DFT results

We ran rev-vdW-DF2 on the reaction WBr5* → WBr4* + Br* on Si-terminated tetragonal WSi2(112) precovered with 3.2 N(CH3)2 per nm² (1.24 nm² cell) (remark: the barrier may be too high, as the path starts above the reactants' lowest state; the surface itself rearranges; the layer rearranges into a higher form than its reference, and a lower one may exist) and found that its W-Br distance in the transition state (breaking bond) is 3.33 Å, its magnitude of the transition state's imaginary frequency (rigid slab) is 34 cm-1, its net Bader charge on the adsorbate in the transition state is -1.46 e and its zero-point correction to the forward barrier is -0.01 eV.